Simulation summary

## CsK3Ag4O4 (#44)
HSE06 results
calculated E_gap: 2.91 eV

## Sc2PBr3 (#123), neutral scandium vacancy, 24 atoms per supercell
PBE results
DOS near E_F (about ±0.4 eV): 0.386 states/eV per atom

## paraelectric antimony sulfoiodide, silicon-for-antimony substitution, on 1 of 8 sublattice sites
LDA results
remark: doubtful: it includes the strain energy of another functional's geometry
substitutional energy: 0.82 eV

## Ti2CN (#123), neutral carbon vacancy, 32-atom cell, μ_i = μ_i(pure element)
PBEsol results
formation energy: 0.76 eV

## Rb2Hf2O5 (#123), neutral oxygen vacancy (6-fold site), 36 atoms per supercell
PBE0@PBE results
calculated widest DOS gap near the Fermi level E_F: 2.533 eV
calculated highest occupied to lowest unoccupied eigenvalue gap: 2.533 eV

## Al2PAs (#156), (11-20) facet, 7.9 Å thick
r²SCAN+D3(BJ) results
E_vac − E_CBM: 3.81 eV

## CaPd2Ge2 (#139), (100) facet, 8.5 Å thick
r2SCAN results
E_vac − E_F: 4.09 eV

## alpha-tantalum hemicarbide (#164), (10-10) facet, 16.1 Å thick
PBEsol results
DOS near E_F (about ±0.2 eV): 0.585 states/eV per atom